Simulation summary

Calculations on LuAgCuAl in F-43m with r2SCAN yield a volume per atom of 17.4 Å³ per atom.

With LDA (VWN), we obtain for W2Ta2S5Te3 in P3m1 an average DOS within approximately ±0.4 eV of the Fermi level of 0.469 states/eV per atom.

Calculations on InAlSe2 in I-42d with SevenNet-0 (machine-learned potential) yield a formation energy from the elements of -0.63 eV atom⁻¹.

With PBEsol, we obtain for L10 CoPt in P4/mmm (spins 120° spiral) (remark: doubtful) a total energy relative to the calculation initialised with parallel magnetic moments of 198.4 meV per Co atom.

Calculations on ZrSnSe2Te2 in P-3m1 with rev-vdW-DF2 yield a formation energy from the elements of -0.69 eV atom⁻¹.

With r2SCAN, we obtain for SnPbMg2Se2Te2 in P3m1 a volume per atom of 32.1 Å³ per atom.

Calculations on wurtzite zinc telluride in P63mc (+1.5% biaxial strain in the (11-20) plane) with r2SCAN yield a mh* (harmonic average over directions) of 0.277 m_0, an E_strain of 3.566 meV atom⁻¹ and a half-trace of the in-plane stress tensor (compression negative) of 1.410 GPa. In the lab, unstrained ZnTe (zincblende, F-43m) shows a hole mass of 0.65 m_e.

Calculations on 2H-niobium disulphide (+0.75% uniaxial strain along [1-100]) with LDA yield a volume per atom of 17.6 Å³ per atom.

Calculations on Ta2Cr3C2N3 in P3m1 (-2.25% biaxial strain in the (0001) plane, other dimensions held) with r2SCAN yield an average DOS within approximately ±0.2 eV of the Fermi level of 0.218 states/eV per atom, an E_strain of 25.82 meV atom⁻¹ and a half-trace of the in-plane stress tensor (compression negative) of -20.30 GPa.

Calculations on Co10Au2In3Bi in Pmmm with r2SCAN yield a theoretical density of 10.77 g cm⁻³, an average nearest-neighbor distance of 2.709 Å, a lattice constant a of 5.563 Å, a lattice constant b of 5.678 Å, a lattice parameter c of 7.503 Å and a Co-site bond length averaged over the 12 nearest neighbours of 2.759 Å.

With PBEsol, we obtain for Ag5PdAl in P1 (at 12 GPa) a calculated bandgap of 0.00 eV.

With HSE06, we obtain for Rb2Ag2ZrSe4 in C222 (at 1 GPa) an absorption edge at α = 10 μm⁻¹ of 3.503 eV, a R at 589 nm of 16.52 %, a n(589 nm) of 2.369, a k at 589 nm of 0.000, a n(193 nm) of 1.873 and a k at 193 nm of 1.162.

Calculations on NaCl-type mercury oxide (at 12 GPa) with MS1 yield an average DOS within approximately ±0.2 eV of the Fermi level of 0.358 states/eV per atom and a Fermi velocity averaged over the Fermi surface of 3.366 10⁵ m/s.

Calculations on Zr2CrAg in P4/mmm with vdW-DF3-opt2 yield an average DOS within approximately ±0.2 eV of the Fermi level of 1.031 states/eV per atom and a Fermi velocity averaged over the Fermi surface of 3.032 10⁵ m/s.

With PET-OMAD-S (machine-learned potential), we obtain for La2LuScGa4 in P4/mmm a wavenumber of the lowest-lying optical phonon at the Brillouin zone centre (negative if imaginary) of 17.93 1/cm.

Calculations on Pb2Zn2STe3 in C2/m with r2SCAN yield a Zn-site bond length averaged over the 6 nearest neighbours of 2.827 Å.